| formula | space group | system | functional | result |
|---|---|---|---|---|
| hexagonal Zr5GaSn3 | #193 | point defect Al(Sn), 1 out of 12 | r2SCAN | DOS near EF (about ±0.4 eV) 0.620 states/eV per atom |
| hexagonal Mn4ZnGaC2 | #187 | neutral point defect Mn(Ga), supercell of 32 atoms | PBEsol | DOS near EF (about ±0.4 eV) 0.769 states/eV per atom; spin polarization around the Fermi energy 8.03 %; M_tot per cell 31.15 μ_B; maximum local spin moment 3.005 μ_B |
| trigonal Ba3Fe2InO9 | #164 | - | PBEsol | DOS near EF (about ±0.4 eV) 0.246 states/eV per atom; spin polarization around the Fermi energy -9.85 %; maximum local spin moment 2.645 μ_B |
| Lu2Pt | Pnma | - | HSEsol | DOS near EF (about ±0.4 eV) 0.692 states/eV per atom |
| MnCu3N | Pm-3m | - | SCAN | DOS near EF (about ±0.4 eV) 0.568 states/eV per atom; spin polarization around the Fermi energy -34.56 %; maximum local spin moment 4.141 μ_B |
| monoclinic Hf3Ta4NbC8 | #8 | - | HSE12 | DOS near EF (about ±0.4 eV) 0.219 states/eV per atom |
| trigonal ZrRuAl | #157 | point defect Zn(Al), 1 out of 9 | HSE06 | DOS near EF (about ±0.4 eV) 0.566 states/eV per atom |
| tetragonal Hf3Si2 | #127 | point defect Na(Hf) (6-fold site), 1 out of 18 | PBEsol | DOS near EF (about ±0.4 eV) 0.621 states/eV per atom |